{"formula": "Au2Ag12In5", "sg": "C2/m", "case": "(010) surface, 7.7 Å film", "xc": "GGA-PBEsol", "DOS near EF (about ±0.2 eV) [states/eV per atom]": 0.344}
{"formula": "Ca2IrZn6 (0001)", "sg": "P-3m1", "case": "11.9 Å film", "xc": "GGA-PBEsol", "remark": "doubtful", "DOS near EF (about ±0.2 eV) [states/eV per atom]": 0.465}
{"formula": "Ag3Zn3Al (0001)", "sg": "P63/m", "case": "8.9 Å film", "xc": "HSE", "remark": "doubtful", "DOS near EF (about ±0.2 eV) [states/eV per atom]": 0.255}
{"formula": "Sr2IrZn (11-20)", "sg": "R3m", "case": "15.1 Å film", "xc": "vdW-DF", "DOS near EF (about ±0.2 eV) [states/eV per atom]": 0.679}